DFT results

We ran HSE on Cr on the Mo site ($\mathrm{Cr_{Mo}}$) (next to 4 Mo and 4 Nb) in Nb$_{2}$WMo$_{4}$ (space group R3m, no. 160) (1 in 16) and found that its mean density of states in a window of roughly ±0.4 eV centred on E$_{F}$ is 0.404 states/eV per atom.
When neutral S on the Se site ($\mathrm{S_{Se}}$) in Y$_{8}$PtSe$_{3}$S$_{4}$ (space group R$\bar{3}$m, no. 166) (32-atom cell) is calculated with r²SCAN, the mean density of states in a window of roughly ±0.4 eV centred on E$_{F}$ is 0.447 states/eV per atom.
When Co on the Cu site ($\mathrm{Co_{Cu}}$) (site 2 of 5) in Ag$_{4}$Cu$_{5}$ (space group Cm, no. 8) (1 in 20) is calculated with r²SCAN+rVV10, the mean density of states in a window of roughly ±0.4 eV centred on E$_{F}$ is 0.294 states/eV per atom, the electron spin polarization in an energy window around E$_{F}$ is -3.97 %, the total spin magnetic moment of the cell is 1.993 μB and the maximum local spin moment is 1.954 μB.
We ran HSE on Si on the Al site ($\mathrm{Si_{Al}}$) (site 1 of 3) in InAl$_{5}$ (space group P4/mmm, no. 123) (1 in 20) and found that its mean density of states in a window of roughly ±0.4 eV centred on E$_{F}$ is 0.352 states/eV per atom.
When a neutral Ir vacancy (site 1 of 2) in La8Ir5Ni (space group I-4) (28-atom cell) is calculated with BEEF-vdW, the mean density of states in a window of roughly ±0.4 eV centred on E$_{F}$ is 0.669 states/eV per atom.
We ran DFT-LDA on LiZrAu$_{4}$ (space group F$\bar{4}$3m, no. 216) and found that its mean density of states in a window of roughly ±0.4 eV centred on E$_{F}$ is 0.623 states/eV per atom.
We ran GGA-PBEsol on a neutral Ga vacancy ($\mathrm{V_{Ga}}$) in CaAu$_{6}$Ga$_{2}$ (space group P$\bar{3}$1m, no. 162) (27-atom cell) and found that its mean density of states in a window of roughly ±0.4 eV centred on E$_{F}$ is 0.372 states/eV per atom.
When MgY$_{2}$Rh (space group P4/mmm, no. 123) is calculated with N12, the mean density of states in a window of roughly ±0.4 eV centred on E$_{F}$ is 0.799 states/eV per atom.
When FeCoAl (space group P3m1, no. 156) is calculated with GGA-PBEsol, the mean density of states in a window of roughly ±0.4 eV centred on E$_{F}$ is 0.752 states/eV per atom, the electron spin polarization in an energy window around E$_{F}$ is 11.64 % and the maximum local spin moment is 2.506 μB.
When Si5CGe4 (space group Cm) is calculated with HSEsol, the mean density of states in a window of roughly ±0.4 eV centred on E$_{F}$ is 0.029 states/eV per atom.
We ran r²SCAN on Na on the Zr site ($\mathrm{Na_{Zr}}$) in AlB2-type ZrB$_{2}$ (12.5% Na) and found that its mean density of states in a window of roughly ±0.4 eV centred on E$_{F}$ is 0.139 states/eV per atom.
When neutral N in an interstitial position ($\mathrm{N_{i}}$) in TaFePt$_{14}$ (space group P4/mmm, no. 123) (32-atom cell) is calculated with BEEF-vdW, the mean density of states in a window of roughly ±0.4 eV centred on E$_{F}$ is 1.005 states/eV per atom, the electron spin polarization in an energy window around E$_{F}$ is -5.20 %, the total spin magnetic moment of the cell is 9.016 μB and the maximum local spin moment is 3.222 μB.